Compound	Space group	Functional	Nearest neighbours (Si–O) [Å]	Nearest neighbours (Zn–O) [Å]	Nearest neighbours (Cd–O) [Å]	Nearest neighbours (Na–O) [Å]
Na$_{4}$CdZnSi$_{4}$O$_{12}$	C2	r²SCAN	1.60	1.94	2.16	2.26